{"formula": "MgHfSb (0 0 1)", "sg": "P4/nmm", "case": "film thickness 22.0 Å", "xc": "DFT-HSE06", "WF [eV]": 3.9}
{"formula": "La3Y5S8", "sg": "R-3m", "case": "neutral La vacancy, 32-atom cell", "xc": "DFT-r2SCAN", "mean outward displacement of first-shell atoms from the defect site [angstrom]": -0.027, "greatest distance moved by any host atom [angstrom]": 0.037}
{"formula": "Zn2GeTe4 (1 0 1)", "sg": "I-42m", "case": "film thickness 10.6 Å", "xc": "HSEsol", "conduction band minimum below the vacuum level [eV]": 4.0}
{"formula": "cristobalite-type PNO", "sg": "I2_12_12_1", "case": "neutral missing P atom, calculated in a cell of 48 atoms", "xc": "vdW-DF", "M_tot per cell [μ_B]": 1, "maximum local spin moment [μ_B]": 0.317}
{"formula": "ordered GaSe0.375S0.625", "sg": "Cm", "xc": "PET-OMat-S+D3(BJ) (machine-learned potential)", "average volume per atom [A^3/atom]": 23}
{"formula": "CaLa2Ru", "sg": "C2/m", "xc": "PET-MAD-S 1.6 (machine-learned potential)", "average volume per atom [A^3/atom]": 32}
{"formula": "Ta2AuAl (1 1 0)", "sg": "P4mm", "case": "film thickness 4.0 Å", "xc": "WC", "WF [eV]": 4.3}
{"formula": "U3As4", "sg": "I-43d", "xc": "DFT-PBEsol", "electronic DOS in a window of about ±0.4 eV centered on the Fermi energy [states/eV per atom]": 2.105, "degree of spin polarisation around E_F [%]": 74.86, "maximum local spin moment [μ_B]": 1.718, "observed": "ordered moment 1.71 μB (Th3P4 type, for U)"}
{"formula": "NbRu4CuAl4", "sg": "Amm2", "case": "neutral antisite Ru on the Al sublattice (next to 6 Al, 2 Cu and 6 Ru), 40-atom host supercell, chemical potentials taken from the elemental phases", "xc": "DFT-HSE06", "remark": "doubtful: it includes the strain energy of another functional's geometry", "formation enthalpy [eV]": 2.6}
{"formula": "ordered AlSb0.75P0.25", "sg": "P-43m", "case": "neutral interstitial Al, calculated in a cell of 32 atoms", "xc": "DFT-PBEsol", "remark": "doubtful: the moment doesn't fit the electron count, so bands are partly filled on this k-mesh", "M_tot per cell [μ_B]": 0.507, "maximum local spin moment [μ_B]": 0.006}
{"formula": "BaZnTiSe4 (1 0 0)", "sg": "P4/nbm", "case": "film thickness 12.2 Å", "xc": "DFT-HSE06", "ionization potential [eV]": 6.4}
{"formula": "ScZr4N5", "sg": "I4/m", "case": "(110) surface, 20.3 Å film", "xc": "DFT-HSE06", "electronic DOS in a window of about ±0.2 eV centered on the Fermi energy [states/eV per atom]": 0.232}
{"formula": "Sc6C2Bi3", "sg": "I4/mmm", "xc": "PET-OMat-S (machine-learned potential)", "B_0 [GPa]": 70}
{"formula": "Fe4Co3NiPt4", "sg": "Imm2", "xc": "GAM", "electronic DOS in a window of about ±0.4 eV centered on the Fermi energy [states/eV per atom]": 0.682, "degree of spin polarisation around E_F [%]": -59.92, "maximum local spin moment [μ_B]": 3.108}
{"formula": "SrTeF6 (1 0 0)", "sg": "C2/m", "case": "film thickness 4.5 Å", "xc": "DFT (LDA)", "conduction band minimum below the vacuum level [eV]": 3.2}
{"formula": "SrCuS2 (0 0 1)", "sg": "Cmcm", "case": "film thickness 9.0 Å", "xc": "DFT-PBEsol", "surface energy γ [J/m^2]": 0.6}
{"formula": "TiMnTe4", "sg": "P-3m1", "case": "substitutional Nb on the Ti site, on 1 of 4 sublattice sites", "xc": "DFT-HSE06", "maximum local spin moment [μ_B]": 3.961}
{"formula": "thorium(IV) carbide", "case": "film, in (001) orientation,, ~8 Å thick", "xc": "DFT-r2SCAN", "electronic DOS in a window of about ±0.2 eV centered on the Fermi energy [states/eV per atom]": 0.328}
{"formula": "ZrNb3C3", "sg": "R3m", "case": "Ti substituting for Zr, 1 in 4", "xc": "vdW-DF-C09", "remark": "doubtful: it includes the strain energy of another functional's geometry", "energy of substitution [eV]": -0.1}
{"formula": "YNbSi (1 0 0)", "sg": "P4/nmm", "case": "film thickness 7.9 Å", "xc": "DFT-HSE06", "electronic DOS in a window of about ±0.2 eV centered on the Fermi energy [states/eV per atom]": 0.596}
{"formula": "V6IrAu", "sg": "Pm-3", "xc": "SOGGA", "calculated band gap [eV]": 0.0}
{"formula": "Ta3TiV2C6", "sg": "P3m1", "xc": "HISS", "electronic DOS in a window of about ±0.4 eV centered on the Fermi energy [states/eV per atom]": 0.292}
{"formula": "AgLi2AsTe4", "sg": "I-42m", "xc": "DFT-HSE06", "calculated band gap [eV]": 0.8}
{"formula": "YPtZnAl2", "sg": "I4mm", "case": "neutral Al-on-Pt antisite, 25-atom cell", "xc": "DFT-r2SCAN", "mean outward displacement of first-shell atoms from the defect site [angstrom]": 0.035, "greatest distance moved by any host atom [angstrom]": 0.087}
{"formula": "Zr6MnIn2", "sg": "P-62m", "xc": "DFT-PBEsol", "average volume per atom [A^3/atom]": 21}
{"formula": "VW2Si6", "sg": "Immm", "xc": "DFT-PBEsol", "electronic DOS in a window of about ±0.2 eV centered on the Fermi energy [states/eV per atom]": 0.303}
{"formula": "NiTaO4 (1 1 0)", "sg": "I4_1md", "case": "film thickness 9.3 Å", "xc": "DFT-PBEsol", "calculated band gap [eV]": 0.3}
{"formula": "Sr2Pt2Al3 (0 0 1)", "sg": "C2/m", "case": "film thickness 19.4 Å", "xc": "DFT-HSE06", "remark": "doubtful: it includes the strain energy of another functional's geometry", "surface energy γ [J/m^2]": 1.0}
{"formula": "La2AuGe (1 1 0)", "sg": "P4/mmm", "case": "film thickness 5.1 Å", "xc": "DFT-HSE06", "calculated band gap [eV]": 0.0}
{"formula": "Ta2Ni3Zn (10-10)", "sg": "P6_3/mmc", "case": "film thickness 12.6 Å", "xc": "HSEsol", "WF [eV]": 4.4}
{"formula": "Cd3B2O6", "sg": "P-1", "xc": "DFT-HSE06", "calculated largest gap near E_F [eV]": 3.329, "calculated gap between the highest occupied and lowest unoccupied levels [eV]": 3.329}
{"formula": "TiTaW2", "sg": "P4mm", "xc": "SOGGA", "electronic DOS in a window of about ±0.4 eV centered on the Fermi energy [states/eV per atom]": 1.114}